First-principles data

formula, space group, case, method, remark, result
Sc3CoAl5, Amm2, "Ni-for-Co substitution, 1 in every 4 substituted", DFT-r2SCAN, -, density of states within about 0.4 eV of the Fermi energy 0.449 states/eV per atom
Si2GeN4, P21/m, "neutral N vacancy (site 2 of 4), 28-atom cell", DFT-HSE06, -, theoretical largest gap near E_F 1.804 eV; theoretical E_gap (HOMO-LUMO) 0.000 eV
Ca4Fe4P4CN3, I4mm, -, DFT-r2SCAN, -, average volume per atom 14 Å3/atom
In3PAs2, Pm, "S-for-P substitution (site 1 of 2), 1 in every 4 substituted", r2SCAN+rVV10, doubtful, substitution energy -0.1 eV
Sr2RuRhGe2, P-4m2, -, DFT (LDA), -, density of states within about 0.4 eV of the Fermi energy 0.551 states/eV per atom
AlBN2, Imm2, "In-for-B substitution (site 3 of 3), doped with 25% indium", HSE06+D3(BJ), -, theoretical largest gap near E_F 2.610 eV; theoretical E_gap (HOMO-LUMO) 2.610 eV
Sc2SbTe, R-3m, "(11-20) surface plane, t_film = 6.2 Å", DFT-r2SCAN, -, density of states within about 0.2 eV of the Fermi energy 0.531 states/eV per atom
HfTi3Cu2, P4mm, "(110) surface, 4.2 Å film", vdW-DF3-opt1, -, electron work function 4.1 eV
cubic barium stannate, Pm-3m, "S-for-O substitution, doped with 16.7% sulfur", DFT-HSE06, -, average of the 2 shortest interatomic distances from the doping site 2.461 Å; volumetric strain based on volume per atom 12.32 %
ScMo3Fe8, P3m1, "neutral Mo-site vacancy (next to 12 Fe, 3 Mo and 1 Sc), calculated in a cell of 36 atoms", DFT-PBEsol, doubtful, density of states within about 0.4 eV of the Fermi energy 1.317 states/eV per atom; spin polarization near E_F -3.09 %; net spin magnetic moment per cell 13.92 μ_B; maximum local spin moment 1.286 μ_B
Ni14GaAl, P4/mmm, "neutral Al-on-Ni antisite (site 2 of 5), 32-atom cell", DFT-PBEsol, -, average outward breathing displacement of the defect's nearest neighbours 0.019 Å; maximum host-atom displacement Δr_max 0.020 Å
TiSn3S8, P-3m1, -, r2SCAN+rVV10, -, theoretical largest gap near E_F 0.748 eV; theoretical E_gap (HOMO-LUMO) 0.748 eV